Compound, System, Method, Remark, BE(Ru 3d5/2) relative to the Fermi edge with single-line experimental calibration [eV], XPS chemical shift of Ru 3d5/2 from the substrate component [eV]
bare Ru(0001), "surface Ru atom (bonded to 9 Ru, and to O and C of the adsorbate; level with the adsorbate-free surface's top heavy atom; one of 2 alike) beside intact adsorbed CoCp(CO)2, coverage 0.99 per nm²", RPBE ΔSCF on r2SCAN+rVV10 geometries, "its lab check passed, but had no case like this; at best metastable, as a reacted form is lower", 279.91, -0.09